Simulation summary

- NaGeSiN$_{3}$ [Cc, No. 9]: r2SCAN+rVV10 atomic volume 11.2 Å^3/atom
- LuNi [I4$_{1}$/amd, No. 141]: r2SCAN atomic volume 18.5 Å^3/atom
- PZT 75/25 [I4mm, No. 107]: HSE06 atomic volume 14.2 Å^3/atom
- Sc$_{4}$CuAl$_{7}$ [R$\bar{3}$m, No. 166]: r2SCAN atomic volume 17.5 Å^3/atom